Simulation summary

formula  symmetry  system  theory  remark  result
pair of bare Ru(0001) and, as its reference, amorphous Al2O3 with 7.2 OH/nm²  -  initial uptake of bis(ethylcyclopentadienyl)ruthenium after the inhibitor butanal (100 Pa; a full layer wherever it stays), P_prec = 10 Pa  transition-state theory on optB88-vdW//r2SCAN+rVV10 (no better than guessing on published processes)  r2SCAN+rVV10 missed its lab check on sticking probabilities; first steps on ideal surfaces, not a film's selectivity; one patch of a glass that a learned potential made; the limits are for a further step that takes 1 s or no time; the slab has a lower form; this approach missed its lab check on selectivity; uptake on Al2O3 is rough; uptake on Ru(0001) is rough  lower limit of log10 of the uptake-rate ratio Ru(0001)/Al2O3 at 150 °C -11.0; orders of magnitude by which uptake on Ru(0001) is faster than on Al2O3 at 150 °C, upper limit 3.1
Cl adatom on Si-terminated tetragonal MoSi2(112) at an initial Mo coverage of 19.4 nm⁻²  -  slab area 1.24 × 10⁻¹⁴ cm² per cell  rev-vdW-DF2  this method missed its lab check on clean surfaces; the surface itself rearranges; the layer rearranges into a lower form than its reference  adsorption energy (negative values indicate binding) -5.02 eV; ΔΔE_ads vs. clean surface (positive = weaker binding) -1.24 eV
Pd2Si  P-62m  N_i migration, parallel to [001] (fastest direction), N2 pressure of 1 bar, dilute-solution approximation, ignoring compound precipitation  RPBE + harmonic transition-state theory on rescaled r2SCAN geometries and vibrations  not checked against measurements; one saddle of the network is mostly a move of host atoms, with an assumed prefactor  log₁₀ of the permeability Φ (atoms m⁻¹ s⁻¹) at 100 °C -26.6; log₁₀ of the permeability Φ (atoms m⁻¹ s⁻¹) at 400 °C -6.9; log₁₀ of the permeability Φ (atoms m⁻¹ s⁻¹) at 800 °C 2.3
Cu single atom on pristine 2D hexagonal bilayer SiO2, free-standing  -  -  r2SCAN+rVV10  not checked against measurements; a trap on the path costs more to leave  ΔE‡ for passage through the sheet, relative to the landing site 0.13 eV
hcp Ru(0001) / hcp Ru(0001) interface with 3.5 B atoms per nm² inserted  -  stacking from bottom to top, close-packed rows parallel  DFT-r2SCAN  this method missed its lab check; an idealized interface  work of separation at the weakest cut 5.25 J/m²
a-InGaZnO4 at a low density of 5.53 g/cm³  -  O atom (bonded to 3 In and 1 Zn; 3.53 Å from the defect) at an O vacancy (charge 0; the missing O was bonded to 1 Ga and 2 Zn; nearest metals Ga at 1.4 Å, Zn at 1.8 Å, Ga at 2.9 Å, Zn at 3.1 Å and Ga at 3.8 Å)  DFT-r2SCAN  such values missed their lab check; a learned potential made the glass  electric quadrupole coupling constant C_Q of the O-17 nucleus -2.22 MHz; quadrupolar asymmetry 0.78
sinoite (Si2N2O)  -  Fe atom occupying a Si lattice site, charge -2, spin 2, about C1 symmetry, nucleus: Fe with 1 O at 1.88 Å and 3 N at 1.98 Å, part of the defect and with the most spin  DFT-HSE06  transition-metal guests' couplings missed their lab check; the orbital term is left out, and may be large  ⁵⁷Fe Fermi contact coupling -16.3 MHz; ⁵⁷Fe dipolar hyperfine parameter A_dip (A∥ = A_iso + 2A_dip) 5.42 MHz
a parallel bilayer of WS2 in AbA BcB stacking  -  under a vertical pressure of 0.5 GPa, sites lettered from the bottom, anions in capitals  HSE06 on r2SCAN+rVV10 geometries  not checked against measurements  K-point splitting of the top two valence bands 62 meV; average electrostatic potential at the top-layer atoms relative to the bottom-layer atoms -54.7 mV